Within DD-PBE0, interstitial H in loosely packed, low-density amorphous InGaZnO₄ (5.53 g/cm³) (168-atom sample no. 8) (remark: a learned potential made the glass; the activation energy is too high, to judge by measurements) is found to have a long-range migration barrier from the deepest site (charge +1) of 1.61 eV.